DFT results

DFT-PBEsol gives Al2PAs (R3m) (remark: doubtful: it relaxed to a cell whose proportions differ from the given one's by over 8%) a C13 of 42.22 GPa, a C33 of 153.3 GPa, a C44 of 37.39 GPa, a VRH Poisson's ratio of 0.273, an empirical-model Hv of 6.413 GPa and a longitudinal sound speed in the polycrystalline material of 6.658 km/s.